First-principles data

| compound | symmetry | case | functional | result |
|---|---|---|---|---|
| Co3PtPd2 | No. 12 | - | HSE06 | calculated electronic band gap 0.00 eV |
| Pb4Sn2S3Se3 | No. 1 | Tl_Pb defect (site 4 of 4), on 1 of 8 sublattice sites | HSE06 | calculated E_LUMO − E_HOMO 0.000 eV |
| SrO2 | No. 63 | (100) slab, 12.9 Å thick film | PBEsol | calculated smallest valence-to-conduction band gap at the same k-point 2.518 eV |
| Nb2S | No. 12 | (100) slab, 20.4 Å thick film | SG4 | calculated electronic band gap 0.00 eV |